At the r2SCAN+U level, BiMn(BO3)2 (space group P-1) shows an energy above hull of 23 meV/atom, a density of 5.82 g/cm³ and a formation energy with spin-orbit coupling of -2.148 eV/atom.

According to DFT (r2SCAN), GaLa₂Si₃Zn₄ (space group P-4m2) has a resistivity times mean free path along worst axis of 48.7 ×10⁻¹⁶ Ω m².

According to r2SCAN+rVV10, C₅H₅AgO₄ (space group P2₁) has a nearest neighbours (H–C) of 1.09 Å, a nearest neighbours (C–O) of 1.21 Å and a nearest neighbours (Ag–O) of 2.19 Å.

At the DFT (r2SCAN) level, Sc12Mg3Zr (space group P4/mmm) shows a nearest neighbours (Sc–Sc) of 3.21 Å, a nearest neighbours (Sc–Zr) of 3.21 Å and a nearest neighbours (Sc–Mg) of 3.25 Å.

According to DFT (r2SCAN), La₂MnPt₃Si₄ (space group P-4m2) has a field gradient Vzz (La) of 4.75 ×10²¹ V/m², a field gradient's asymmetry (La) of 0.09, a quadrupole coupling size (La) of 23.6 MHz, a highest NQR line (La) of 5.06 MHz, a field gradient Vzz (Mn) of -2.48 ×10²¹ V/m² and a field gradient's asymmetry (Mn) of 0.56.

At the r2SCAN+rVV10 level, Cl₂FHRb₄ (space group P2/m) shows a volume of 29 Å³/atom.

According to DFT (r2SCAN), TiMnNi2Ir2Al2 (space group P-4m2) has a permittivity at 633 nm (ε1) of 7.4 and a permittivity at 633 nm (ε2) of 25.

According to DFT (r2SCAN), AuBe₁₂ (space group I4/mmm) has a permittivity at 633 nm (ε1) of 4.0 and a permittivity at 633 nm (ε2) of 15.

According to DFT (r2SCAN), Au₃LaSr (space group Cmcm) has a resistivity times mean free path along worst axis of 49.6 ×10⁻¹⁶ Ω m².

According to r2SCAN+rVV10, Br₅ClRb₂Ti (space group I4mm) has a nearest neighbours (Ti–Cl) of 2.33 Å, a nearest neighbours (Ti–Br) of 2.51 Å and a nearest neighbours (Rb–Br) of 3.64 Å.

At the DFT (r2SCAN) level, V3RuRh6 (space group P21/m) shows a magnetisation of 0.13 T and a spin polarisation at Fermi level of 13 %.

At the r2SCAN+rVV10 level, BiTeY (space group P4/nmm) shows a reflectance (450 nm) of 41 %, a reflectance (550 nm) of 34 %, a reflectance (633 nm) of 33 % and a reflectance (650 nm) of 36 %.

According to r2SCAN+rVV10, C₆H₆BBrO₂ (space group P-1) has a gap slope with pressure of -116 meV/GPa, a computed gap slope with log volume of 1.32 eV, a computed least direct gap slope with log volume of 1.65 eV and a hydrostatic bulk modulus of 11.4 GPa.

At the DFT (r2SCAN) level, AgLa₂Zn (space group Pmm2) shows a mean Bader charge (La) of 1.16 e, a mean Bader charge (Ag) of -1.27 e and a mean Bader charge (Zn) of -1.06 e.

According to DFT (r2SCAN), CuRh₂Sc₄ (space group R-3m) has a width of hyperbolic range of 0.00 eV and a mean interband ε2 from 800 to 2500 nm of 28.

At the DFT (r2SCAN) level, Fe4CoGe2 (space group R-3m) shows a colour CIELAB (L*) of 79, a colour CIELAB (a*) of -1, a colour CIELAB (b*) of 5 and a colour CIELAB (C*) of 5.

At the DFT (r2SCAN) level, the 193Ir Mössbauer spectrum of Mg6IrAg2 (space group P-3m1) shows an isomer shift against Ir metal (Ir) of 0.26 mm/s.

At the DFT (r2SCAN) level, AsCrO₆Tl (space group C2) shows a field gradient Vzz (Tl) of -7.15 ×10²¹ V/m², a field gradient's asymmetry (Tl) of 0.56, a field gradient Vzz (Cr) of -7.09 ×10²¹ V/m², a field gradient's asymmetry (Cr) of 0.02, a quadrupole coupling size (Cr) of 25.7 MHz and a highest NQR line (Cr) of 12.9 MHz.

At the hybrid DFT (HSE06) level, Cs₃H₈Re (space group I-42m) shows a computed band gap of 2.9 eV.

At the DFT (r2SCAN) level, InS₈Zr₅ (space group C2/m) shows a states at the Fermi level per eV per atom of its element (In 5s) of 0.030, a states at the Fermi level per eV per atom of its element (In 5p) of 0.38, a states at the Fermi level per eV per atom of its element (Zr 4d) of 1.17 and a states at the Fermi level per eV per atom of its element (S 3p) of 0.11.

At the r2SCAN shifted to the HSE06 gap level, Cs₂O₆PtTl₂ (space group C2/m) shows a refractive index at 589 nm (perpendicular to the ab plane) of 2.10, a refractive index at 589 nm (along b) of 2.54 and a refractive index at 589 nm (along a) of 2.56.

According to DFT (r2SCAN), Au₂GaZn (space group C2/c) has a reflectance (450 nm) of 77 %, a reflectance (550 nm) of 78 %, a reflectance (633 nm) of 78 % and a reflectance (650 nm) of 78 %.

According to r2SCAN+rVV10, HfK₂Se₆U₂ (space group C2/m) has a nearest neighbours (Hf–Se) of 2.71 Å, a nearest neighbours (U–Se) of 2.92 Å and a nearest neighbours (K–Se) of 3.25 Å.

According to DFT (r2SCAN), L10 PdPt (space group P4/mmm) has an elastic constant (C11) of 339 GPa, an elastic constant (C12) of 152 GPa, an elastic constant (C13) of 191 GPa, an elastic constant (C33) of 266 GPa, an elastic constant (C44) of 77.8 GPa and an elastic constant (C66) of 37.3 GPa.

At the DFT (r2SCAN) level, InTi₂Zn (space group P4/mmm) shows a field gradient Vzz (Ti) of 0.74 ×10²¹ V/m², a field gradient's asymmetry (Ti) of 0.81, a quadrupole coupling size (Ti) of 4.42 MHz, a highest NQR line (Ti) of 0.879 MHz, a field gradient Vzz (Zn) of -6.08 ×10²¹ V/m² and a field gradient's asymmetry (Zn) of 0.00.

According to DFT (r2SCAN), Nd₂SnZn₅ (space group Cmcm) has a resistivity times mean free path along worst axis of 62.6 ×10⁻¹⁶ Ω m².

According to r2SCAN+rVV10, C₂₄H₁₆Mo₃N₄O₉ (space group C2) has a nearest neighbours (H–C) of 1.08 Å, a nearest neighbours (N–C) of 1.33 Å, a nearest neighbours (C–C) of 1.36 Å and a nearest neighbours (Mo–O) of 1.71 Å.

At the r2SCAN+rVV10 level, Li₂Sb₂Th (space group P-3m1) shows an electron mass (in the ab plane) of 0.44 m_e and an electron mass (along c) of 0.62 m_e.

At the DFT (r2SCAN) level, Cl₄GaLi (space group P2₁/c) shows a hole mass (at 16° from the normal to the bc plane) of 5.3 m_e, a hole mass (along b) of 6.3 m_e and a hole mass (at 16° from c) of 15 m_e.

At the r2SCAN+U level, NaTiSi2O6 (space group P-1) shows a hole mass (at 12° from c) of 22 m_e.

At the DFT (r2SCAN) level, CoPd₂Se₂ (space group Ibam) shows a plasma frequency of 2.21 eV, a rms Fermi velocity of 2.53 ×10⁵ m/s, a resistivity times mean free path of 28.3 ×10⁻¹⁶ Ω m², a lowest plasma frequency of 2.01 eV, a highest plasma frequency of 2.55 eV and a resistivity times mean free path along best axis of 24.9 ×10⁻¹⁶ Ω m².

At the DFT (r2SCAN) level, GaSZr (space group P4/nmm) shows a unscreened plasma energy of free electrons of 4.58 eV, a least unscreened plasma energy over polarisations of 1.17 eV, a lowest plasmon of 19.02 eV, a sunlight absorbed by an opaque piece of 50 %, a daylight through a 10 nm film of 38 % and a width of hyperbolic range of 0.83 eV.